Crystal & Case & Theory & Remark & Bader atomic charge of Hf [e] & Total Bader charge of the ligands [e] & Outward displacement of the Hf atom [Å] & Bond length from the Hf atom to its nearest bonded surface atom [Å] & no. of Hf-surface bonds left \\
\hline
amorphous HfF$_4$ & top Hf atom (originally bonded to 6 F) carrying 2 py (py = pyridine), 1.39 nm² supercell & r2SCAN+rVV10 & a state may be metastable; one site of one small amorphous model & 2.85 & 0.28 & 0.06 & 2.12 & 4 \\
bare amorphous HfO2 & top Hf atom (originally bonded to 5 O) carrying 3 acnac (the surface has 3 H on its O atoms; acnac = 4-iminopent-2-en-2-olate), 1.19 nm² cell & r2SCAN+rVV10 & crowded by its periodic images; one patch of a glass that a learned potential made & 2.70 & -2.03 & 2.37 & 2.03 & 2 \\
clean m-HfO$_2$($\bar{1}$11) & top Hf atom (originally bonded to 6 O) carrying 3 CF3COO (the surface has 3 H on its O atoms), 1.31 nm² supercell & r2SCAN+rVV10 & a state may be metastable & 2.76 & -2.35 & 0.03 & 2.06 & 5 \\
HfF4(100) & top Hf atom (originally bonded to 6 F) carrying 4 Br (the surface has 4 F fewer), 1.52 nm² cell & r2SCAN+rVV10 & a state may be metastable & 2.43 & -2.21 & 1.47 & 2.12 & 2 \\